Simulation summary

Task: estimate the hybrid DFT (HSE06) result for V_O near the interface of orthorhombic HfO2 with its (100) face on amorphous Al2O3 (5.9 Å into the orthorhombic HfO2 from interface 1, at a site bonded to 3 Hf) (remark: one site in one model; a metastable level; this method missed its lab check; includes rebonding).
Answer: optical (0 → -1) transition level above the o-HfO2 VBM 6.17 eV, lattice relaxation energy following the vertical 0 → -1 transition 0.87 eV, optical (-1 → 0) transition level above the o-HfO2 VBM 4.15 eV, lattice relaxation energy following the vertical -1 → 0 transition 1.16 eV and 1D configuration coordinate offset ΔQ, charge states 0/-1 6.8 amu^½ Å

Q: What does hybrid DFT (HSE06) give for V_O near the interface of orthorhombic HfO2 with its (100) face on amorphous SiO2 (5.7 Å into the amorphous SiO2 from interface 1, at a site bonded to 2 Si) (remark: one site in one model; a metastable level; includes a wider rearrangement of the stack; this method missed its lab check; includes rebonding)?
A: The optical (+2 → +1) transition level above the o-HfO2 VBM is 5.88 eV, the lattice relaxation energy following the vertical +2 → +1 transition is 2.81 eV, the optical (+1 → +2) transition level above the o-HfO2 VBM is 0.47 eV, the lattice relaxation energy following the vertical +1 → +2 transition is 2.60 eV and the 1D configuration coordinate offset ΔQ, charge states +2/+1 is 6.2 amu^½ Å.